Calculated properties

## tetragonal TiTaRu2 in No. 123, on the lattice of TiWRu2
GGA-PBE results
lowest optical phonon at the zone centre (negative if imaginary): 125.3 cm⁻¹

## orthorhombic Sn2BiNbO6 in No. 38
GGA-PBEsol results
lowest optical phonon at the zone centre (negative if imaginary): 55.87 cm⁻¹
mean electronic relative permittivity: 6.059
long-wavelength refractive index (mean over directions): 2.462

## rhombohedral In3Al2NP4 in No. 160
PET-OMat-S (machine-learned potential) results
lowest optical phonon at the zone centre (negative if imaginary): 40.47 cm⁻¹

## cubic GaSb2 in No. 205
MACE-MPA-0 (machine-learned potential) results
lowest optical phonon at the zone centre (negative if imaginary): 23.55 cm⁻¹

## CsCl-type RuSi, +1.2% shear strain between [001] and [110]
GGA-PBE results
lowest optical phonon at the zone centre (negative if imaginary): 205.4 cm⁻¹

## WSeTe in P-6m2, -1% biaxial strain in the (0001) plane
rev-vdW-DF2 results
lowest optical phonon at the zone centre (negative if imaginary): 23.08 cm⁻¹

## orthorhombic ScSr2TaO6 in No. 25
MACE-MPA-0 (machine-learned potential) results
lowest optical phonon at the zone centre (negative if imaginary): -56.06 cm⁻¹

## ErCoAuB2 in I-4m2
MACE-MPA-0 (machine-learned potential) results
lowest optical phonon at the zone centre (negative if imaginary): 95.87 cm⁻¹

## LaAu in Cmcm
r2SCAN meta-GGA results
lowest optical phonon at the zone centre (negative if imaginary): 59.49 cm⁻¹

## rhombohedral InGaAl2O6 in No. 146, at 2.5 GPa
GGA-PBEsol results
lowest optical phonon at the zone centre (negative if imaginary): 160.3 cm⁻¹
mean electronic relative permittivity: 3.926
long-wavelength refractive index (mean over directions): 1.981
birefringence (extraordinary less ordinary index): -0.008

## HfS2, nanosheet, +1.5% biaxial strain in its plane
GGA-PBEsol results
lowest optical phonon at the zone centre (negative if imaginary): 152.6 cm⁻¹

## trigonal Se in No. 152
r2SCAN meta-GGA results
lowest optical phonon at the zone centre (negative if imaginary): 95.80 cm⁻¹

## orthorhombic ordered W0.5Mo0.5O3 in No. 25
PET-OMat-S (machine-learned potential) results
lowest optical phonon at the zone centre (negative if imaginary): -280.1 cm⁻¹

## orthorhombic VCrN2 in No. 25
PET-OMat-S (machine-learned potential) results
lowest optical phonon at the zone centre (negative if imaginary): 277.2 cm⁻¹

## tetragonal SrAgSH in No. 129
SevenNet-0 (machine-learned potential) results
remark: doubtful: it relaxed to a cell whose proportions differ from the given one's by over 8%
lowest optical phonon at the zone centre (negative if imaginary): 44.18 cm⁻¹

## tetragonal YNbO4 in No. 115
SevenNet-0+D3(BJ) (machine-learned potential) results
lowest optical phonon at the zone centre (negative if imaginary): -108.7 cm⁻¹

## rock-salt LiCl in No. 225, -2% biaxial strain in the (110) plane
GGA-PBEsol results
lowest optical phonon at the zone centre (negative if imaginary): 213.1 cm⁻¹
mean electronic relative permittivity: 3.123
long-wavelength refractive index (mean over directions): 1.767
experimental value: unstrained LiCl (Fm-3m): electronic permittivity 2.75 (optical), refractive index 1.646 (long-wavelength limit, n infinity)

## rhombohedral In4Al4P4Sb3As in No. 160, +1% biaxial strain in the (0001) plane, other dimensions held
PET-MAD-S 1.6 (machine-learned potential) results
lowest optical phonon at the zone centre (negative if imaginary): 42.42 cm⁻¹

## tetragonal K3Co2Cl7 in No. 139
PET-OMat-S (machine-learned potential) results
lowest optical phonon at the zone centre (negative if imaginary): 41.13 cm⁻¹

## 2H-CuInO2 in P63/mmc
PET-OMat-S (machine-learned potential) results
lowest optical phonon at the zone centre (negative if imaginary): 45.80 cm⁻¹

## trigonal RbAu3Se2 in No. 164
GGA-PBEsol results
lowest optical phonon at the zone centre (negative if imaginary): 35.98 cm⁻¹

## antiperovskite Ca3PbO in Pm-3m
AM05 results
lowest optical phonon at the zone centre (negative if imaginary): 102.8 cm⁻¹

## calcite-type GaBO3
r2SCAN meta-GGA results
lowest optical phonon at the zone centre (negative if imaginary): 232.3 cm⁻¹

## lonsdaleite Si, +0.5% biaxial strain in the (10-10) plane
LAK results
lowest optical phonon at the zone centre (negative if imaginary): 136.6 cm⁻¹